Computed values

When NaNi3O6 (C2/m, No. 12) is calculated with r2SCAN+U (remark: the magnetic order is undecided), the magnetic moment is 0.10 μB per atom.

When uzonite (tetraarsenic pentasulfide) is calculated with r2SCAN+rVV10, the magnetic moment is 0.00 μB per atom.

When HfTa6Mo5 (P4/mmm, No. 123) is calculated with GGA-PBEsol, the magnetic moment is 0.00 μB per atom.

When Tl4MgNb2O8 (C2/m, No. 12) is calculated with HSE06 hybrid DFT, the magnetic moment is 0.00 μB per atom.

We ran r2SCAN+rVV10 on Cu3GeS4 (Pmn2_1, No. 31) and found that its magnetic moment is 0.00 μB per atom.

When Al2BiSb (R3m, No. 160) is calculated with r2SCAN+rVV10, the magnetic moment is 0.00 μB per atom.

We ran r2SCAN+rVV10 on CaCl2O2 (P-3m1) and found that its magnetic moment is 0.00 μB per atom.

We ran r2SCAN meta-GGA on BaMgNi2O6 (R-3, No. 148) and found that its magnetic moment is 0.00 μB per atom.

When BiGaO4 (Cmmm, No. 65) is calculated with r2SCAN meta-GGA, the magnetic moment is 0.00 μB per atom.

We ran r2SCAN+rVV10 on Ni2In-type SrF2 (P63/mmc) and found that its magnetic moment is 0.00 μB per atom.

When CuAu-ordered In0.5Ga0.5P (P-4m2, No. 115) is calculated with r2SCAN+rVV10, the magnetic moment is 0.00 μB per atom.

We ran r2SCAN meta-GGA on NaNi4O5 (C2/m, No. 12) and found that its magnetic moment is 0.00 μB per atom.

We ran r2SCAN+rVV10 on KTlSe (R3m) and found that its magnetic moment is 0.00 μB per atom.

We ran r2SCAN meta-GGA on Sr2ZnReO6 (I4/m, No. 87) and found that its magnetic moment is 0.10 μB per atom.

When (NF3)2·HF (C2, No. 5) is calculated with r2SCAN+rVV10, the magnetic moment is 0.00 μB per atom.

We ran r2SCAN meta-GGA on CsFe2Te2 (Cmmm, No. 65) (remark: the magnetic order is undecided) and found that its magnetic moment is 0.00 μB per atom.